Calculated properties

According to r²SCAN, RuSrSi (P4/nmm, tetragonal) has a volumetric mass density of 4.71 g cm⁻³, a ΔE vs. competing phases of -17 meV/atom, a cohesive energy of 4.90 eV per atom and an electronic density of states at the Fermi level N(E$_F$) of 0.28 per eV per atom. At the r²SCAN level, Ti$_3$CSb (Cmcm, orthorhombic) shows a volumetric mass density of 6.03 g cm⁻³, a ΔE vs. competing phases of -25 meV/atom, a cohesive energy of 5.62 eV per atom and an electronic density of states at the Fermi level N(E$_F$) of 0.56 per eV per atom. According to r²SCAN, NiCo$_3$ (Pm$\bar{3}$m, cubic) has a volumetric mass density of 9.14 g cm⁻³, a ΔE vs. competing phases of 14 meV/atom, a cohesive energy of 4.72 eV per atom and an electronic density of states at the Fermi level N(E$_F$) of 0.73 per eV per atom. As measured, SnTi3 (P63/mmc) has a density of 6 g/cm³. At the r²SCAN level, SnTi$_3$ (Pm$\bar{3}$m, cubic) shows a volumetric mass density of 5.91 g cm⁻³, a ΔE vs. competing phases of 41 meV/atom, a cohesive energy of 4.63 eV per atom and an electronic density of states at the Fermi level N(E$_F$) of 0.84 per eV per atom. At the r2SCAN+rVV10 level, V$_3$AsTe$_3$ (P6$_3$/m, hexagonal) (nonmagnetic calculation) shows a volumetric mass density of 6.73 g cm⁻³, a cohesive energy of 4.06 eV per atom and an electronic density of states at the Fermi level N(E$_F$) of 0.694 per eV per atom. According to r²SCAN, AgLi$_4$F$_5$ (R$\bar{3}$m, rhombohedral) has a volumetric mass density of 4.20 g cm⁻³, a ΔE vs. competing phases of 16 meV/atom and a cohesive energy of 4.11 eV per atom. According to r²SCAN, Au$_4$CeBaGe$_4$ (P4mm, tetragonal) has a volumetric mass density of 10.36 g cm⁻³, a ΔE vs. competing phases of 12 meV/atom, a cohesive energy of 4.07 eV per atom and an electronic density of states at the Fermi level N(E$_F$) of 0.47 per eV per atom. According to r2SCAN+U, VSc$_3$O$_6$ (Ia$\bar{3}$, cubic) has a volumetric mass density of 4.06 g cm⁻³ and a ΔE vs. competing phases of 14 meV/atom. At the r²SCAN level, Sc$_4$SiS$_2$ (Cmmm, orthorhombic) shows a volumetric mass density of 3.18 g cm⁻³, a ΔE vs. competing phases of 123 meV/atom, a cohesive energy of 5.21 eV per atom and an electronic density of states at the Fermi level N(E$_F$) of 0.51 per eV per atom. At the r²SCAN level, Th2Zn17-type Al$_2$Fe$_{15}$Sm$_2$ shows a volumetric mass density of 7.33 g cm⁻³, a ΔE vs. competing phases of 82 meV/atom and an electronic density of states at the Fermi level N(E$_F$) of 0.68 per eV per atom. At the r²SCAN level, Ba3In2O6 (I4/mmm) shows a volumetric mass density of 6.41 g cm⁻³, a ΔE vs. competing phases of -16 meV/atom and a cohesive energy of 4.95 eV per atom. At the r²SCAN level, Ga$_3$FeMn$_2$ (P4/mmm, tetragonal) shows a volumetric mass density of 7.58 g cm⁻³, a ΔE vs. competing phases of 26 meV/atom, a cohesive energy of 3.45 eV per atom and an electronic density of states at the Fermi level N(E$_F$) of 0.46 per eV per atom. According to r²SCAN, Pt$_4$Th$_3$ (R$\bar{3}$, rhombohedral) has a volumetric mass density of 15.41 g cm⁻³, a ΔE vs. competing phases of 9 meV/atom, a cohesive energy of 7.10 eV per atom and an electronic density of states at the Fermi level N(E$_F$) of 0.61 per eV per atom. According to r²SCAN, CoSc$_5$ (C2/m, monoclinic) has a volumetric mass density of 3.59 g cm⁻³, a ΔE vs. competing phases of 36 meV/atom, a cohesive energy of 4.21 eV per atom and an electronic density of states at the Fermi level N(E$_F$) of 0.77 per eV per atom. According to GGA-PBEsol, AlLu$_3$O$_6$ (R$\bar{3}$, rhombohedral) has a volumetric mass density of 8.77 g cm⁻³ and a ΔE vs. competing phases of 25 meV/atom. At the r2SCAN+U level, Mn$_3$Cu$_3$O$_8$ (P4$_3$2$_1$2, tetragonal) shows a volumetric mass density of 5.61 g cm⁻³ and a ΔE vs. competing phases of 9 meV/atom.